Calculated properties

1. Br$_{2}$I$_{2}$Sn [C2/c, No. 15], at 4.5 GPa: revPBE0 calculated energy gap 3.23 eV
2. Cd$_{2}$PbSe$_{3}$SrTe [Pm, No. 6]: DFT (LDA) ΔE$_{f}$ -0.79 eV/atom
3. HfInNiRh [F$\bar{4}$3m, No. 216], on the lattice of HfRuRhIn: HISS magnetic moment per atom 0.11 Bohr magnetons per atom
4. Ge$_{2}$LaPdZn [I$\bar{4}$m2, No. 119], +2% biaxial strain in the (110) plane, other dimensions held: DFT-PBEsol (remark: without LO-TO splitting) top zone-centre optical mode 216 cm⁻¹
5. BiNa$_{2}$O$_{6}$Ta [R3, No. 146], +1.6% biaxial strain in the (0001) plane: DFT-r2SCAN strain-induced change in total energy 4.671 meV atom⁻¹, half-trace of the in-plane stress tensor (compression negative) 3.882 GPa
6. N$_{2}$Sc$_{2}$Zr [R$\bar{3}$m, No. 166]: DFT-HSE06 (remark: doubtful: it includes the strain energy of another functional's geometry) ΔE$_{f}$ -1.61 eV/atom
7. Mg2C3 [C2/m], -1.5% biaxial strain in the (100) plane: DFT (LDA) atomic volume 10.3 Å³ per atom
8. AsBiOSr$_{4}$ [I4mm, No. 107], on the lattice of Sr4PBiO: DFT-r2SCAN minimum optical phonon frequency ω$_{min}$ at the Γ point (imaginary modes negative) 63.09 cm⁻¹, average ε$_{∞}$ 7.349, directionally averaged long-wavelength refractive index 2.711
9. Al$_{2}$CaLaSi$_{2}$ [C2/m, No. 12]: PET-OMAD-S (machine-learned potential) atomic volume 21.9 Å³ per atom
10. OSr [P6$_{3}$/mmc, No. 194]: DFT-r2SCAN lattice thermal conductivity (κ$_{xx}$ + κ$_{yy}$ + κ$_{zz}$)/3 at 300 K 8.889 W m-1 K-1, 300 K lattice thermal conductivity (LTC) transverse to the c axis 8.507 W m-1 K-1, phonon thermal conductivity along the c-axis at 300 K 9.655 W m-1 K-1, mean κ$_{lat}$ of the monoisotopic crystal at T = 300 K 8.917 W m-1 K-1 [observed: OSr (cubic, Fm-3m): thermal conductivity = 5 W/(m K) (293 K); OSr (rocksalt, Fm-3m): thermal conductivity = 0.12 W/(cm K), or 12 W/(m K) (298 K)]
11. Sr3VPO8 [R3m], at 2.5 GPa: DFT-HSE06 calculated energy gap 5.68 eV
12. Lu$_{2}$MgO$_{6}$Sn [R$\bar{3}$, No. 148]: DFT-r2SCAN (remark: doubtful) orientationally averaged effective hole mass (harmonic average) 1.995 m0